Computed values

When HfZr3SnO10 [R3m] is calculated with r2SCAN, the electron effective mass is 2.17 m_e. When Mg5Sn3 [P4/mmm] is calculated with r2SCAN, the ρ is 4.238 g cm⁻³, the mean nearest-neighbour (NN) spacing is 3.172 angstrom, the lattice constant a is 3.274 angstrom, the cell length c is 17.46 angstrom and the average of the 12 shortest interatomic distances from the Mg site is 3.216 angstrom. When Cu4GeTe5 [R-3m] (on the lattice of Sn4GeTe5) is calculated with optB88-vdW, the theoretical energy band gap is 0.00 eV. We ran PBEsol+D3(BJ) on LiTlO [P63mc] (remark: doubtful: it includes the strain energy of another functional's geometry) and found that its E − E(Pmmn) is 70.95 meV per atom. We ran HSE06 on Al2GaN2As [I4mm] (remark: doubtful: it includes the strain energy of another functional's geometry) and found that its enthalpy of formation is -0.21 eV per atom. We ran RPA@r²SCAN on AgBiTe2 [R3m] (remark: doubtful: it includes the strain energy of another functional's geometry) and found that its enthalpy of formation is 0.03 eV per atom. When B4BiAsSb2 [Amm2] (under biaxial strain of -0.8% in the (001) plane) is calculated with B3PW91, the theoretical energy band gap is 1.53 eV. When GeSiC3 [Imm2] is calculated with r2SCAN, the volume is 10.0 Å3/atom. When Cu2GeTe3 [Cm] is calculated with HSE06, the theoretical energy band gap is 0.00 eV. We ran RPA@r²SCAN on La2GeCl2 [R-3m] and found that its enthalpy of formation is -1.84 eV per atom. We ran LAK on Cu2AuSn [Cmmm] (fixed Cu2InSn cell) (remark: doubtful) and found that its mean Fermi velocity ⟨v_F⟩ is 8.668 10⁵ m/s. When Ru2Cu7 [Immm] is calculated with r2SCAN, the volume is 12.1 Å3/atom. We ran SCAN on Ca2AgHgAs2 [P-6m2] and found that its density of states within about 0.2 eV of the Fermi energy is 0.218 states/eV per atom. When Al2B5N4As3 [Imm2] is calculated with PBEsol, the density of states within about 0.4 eV of the Fermi energy is 0.141 states/eV per atom. We ran r2SCAN on magnesium telluride (MgTe) [P4_2/mnm] and found that its optical transition energy (median) is 5.649 eV. We ran optPBE-vdW on Fe2CoPt3 [P2/m] and found that its enthalpy of formation is -0.18 eV per atom. When B2 HfIr is calculated with HSE06, the density of states within about 0.2 eV of the Fermi energy is 0.532 states/eV per atom and the mean Fermi velocity ⟨v_F⟩ is 9.181 10⁵ m/s. We ran SevenNet-0 (machine-learned potential) on Sr2ZnH6 [P-3m1] and found that its volume is 11.7 Å3/atom. We ran MS1 on Rh7Ge [Pmm2] and found that its density of states within about 0.2 eV of the Fermi energy is 1.126 states/eV per atom. When Hg2Cd4S3Se3 [P3m1] is calculated with HSE06, the electron effective mass is 0.10 m_e. When Ce2CN2O2 [P-3m1] (fixed Yb2CN2O2 cell) is calculated with r2SCAN, the magnetic moment per atom is 0.29 Bohr magnetons per atom. We ran HSE06+D3 on Sc2CI2 [R-3m] (initial space group R-3m) and found that its volume is 23.3 Å3/atom. We ran PBEsol on Zr3AlTe [Cmcm] and found that its density of states within about 0.2 eV of the Fermi energy is 0.742 states/eV per atom, its G_VRH is 31.68 GPa, its E_VRH is 84.59 GPa, its Poisson's ratio from the Hill-averaged bulk and shear moduli is 0.335, its longitudinal sound velocity v_l (polycrystalline) is 4.594 km s⁻¹ and its transverse acoustic velocity v_T in polycrystalline form is 2.288 km s⁻¹. We ran LDA on SbSe2 [Pa-3] (remark: doubtful: it includes the strain energy of another functional's geometry) and found that its enthalpy of formation is -0.03 eV per atom.